Calculated properties

[r2SCAN meta-GGA] BaPb5O6 (C2/m) (remark: doubtful): orientationally averaged effective hole mass (harmonic average) = 0.740 m_0
[revTPSS] K2LaYO4 (P2/m): orientationally averaged effective hole mass (harmonic average) = 1.193 m_0, median optical transition energy E_med = 8.705 eV
[HSE06 hybrid DFT] CsBrCl2 (P63/mmc), +1% biaxial strain in the (0001) plane (remark: doubtful): orientationally averaged effective hole mass (harmonic average) = 2.466 m_0
[AM05] palmierite-type K2PbMo2O8, lattice fixed to that of Tl2PbMo2O8: orientationally averaged effective hole mass (harmonic average) = 1.341 m_0
[TASK] Cs3NbO8 (I-42m) (remark: doubtful): orientationally averaged effective hole mass (harmonic average) = 5.637 m_0
[rVV10] C4H10N2O4 (Pccn), under biaxial strain of -1% in the (010) plane (remark: doubtful): orientationally averaged effective hole mass (harmonic average) = 5.450 m_0
[TASK] C6H10O6 (C2), at 4 GPa: orientationally averaged effective hole mass (harmonic average) = 2.166 m_0
[r2SCAN meta-GGA] HgCoC4N4Se4 (I-4), under biaxial strain of -1.6% in the (001) plane (remark: doubtful: it relaxed to a cell whose proportions differ from the given one's by over 8%): orientationally averaged effective hole mass (harmonic average) = 2.281 m_0, maximum spin magnetic moment on a single atom = 2.475 μ_B, strain energy = 0.620 meV per atom, mean biaxial stress (tension positive) = -0.280 GPa
[rev-vdW-DF2] SnBr2 (Pnma), [001] axis strained uniaxially by -1.5% (remark: doubtful): orientationally averaged effective hole mass (harmonic average) = 0.794 m_0
[r2SCAN meta-GGA] Zn3SSe2 (P3m1): orientationally averaged effective hole mass (harmonic average) = 0.396 m_0
[r²SCAN+D4] C18H10Cl2O2S2 (P-1), at 0.5 GPa (remark: doubtful): orientationally averaged effective hole mass (harmonic average) = 5.176 m_0
[r²SCAN+rVV10] Ba2TiSnO6 (Fm-3m) (remark: doubtful): orientationally averaged effective hole mass (harmonic average) = 1.135 m_0